Simulation summary

Au2Nb5 (I4/mmm) / r²SCAN / real dielectric function ε_1(633 nm): 0.06 / imaginary part of the dielectric function at 633 nm: 26
Ga2RhRu (Fm-3m) / r²SCAN / real dielectric function ε_1(633 nm): 4.7 / imaginary part of the dielectric function at 633 nm: 12
Zn3Mg3Sc2 (Pm) / r²SCAN / real dielectric function ε_1(633 nm): -5.7 / imaginary part of the dielectric function at 633 nm: 17
Ga2La8Sb (C2/m) / r²SCAN / real dielectric function ε_1(633 nm): -8.1 / imaginary part of the dielectric function at 633 nm: 24
AgTiHf2C (P4/mmm) / r²SCAN / real dielectric function ε_1(633 nm): 8.3 / imaginary part of the dielectric function at 633 nm: 17
Sn2PdMg4 (Cmmm) / r²SCAN / real dielectric function ε_1(633 nm): -2.8 / imaginary part of the dielectric function at 633 nm: 17
YPd2Pt3 (P6/mmm) / r²SCAN / real dielectric function ε_1(633 nm): -9.9 / imaginary part of the dielectric function at 633 nm: 21
PtEuGe (P213) / r²SCAN / real dielectric function ε_1(633 nm): 3.5 / imaginary part of the dielectric function at 633 nm: 20
1T-Nb2CS2 (P-3m1) / r²SCAN+rVV10 / real dielectric function ε_1(633 nm): 9.8 / imaginary part of the dielectric function at 633 nm: 5.4
Ni2ZrCaAs2 (P63/mmc) / r²SCAN / real dielectric function ε_1(633 nm): 1.9 / imaginary part of the dielectric function at 633 nm: 13
Mg7Sr2 (R-3m) / r²SCAN / real dielectric function ε_1(633 nm): -15 / imaginary part of the dielectric function at 633 nm: 13
Ga2AuBaGe (P4mm) / r²SCAN / real dielectric function ε_1(633 nm): -5.9 / imaginary part of the dielectric function at 633 nm: 14
Y3Pt2Si2 (Cmcm) / r²SCAN / real dielectric function ε_1(633 nm): 2.6 / imaginary part of the dielectric function at 633 nm: 19
LuLaO2 (R-3m) / r²SCAN / real dielectric function ε_1(633 nm): -12 / imaginary part of the dielectric function at 633 nm: 12
Ca2NiPtZn (Imm2) / r²SCAN / real dielectric function ε_1(633 nm): -5.0 / imaginary part of the dielectric function at 633 nm: 13
In2Pt2Sc (Pmmn) / r²SCAN / real dielectric function ε_1(633 nm): -0.69 / imaginary part of the dielectric function at 633 nm: 18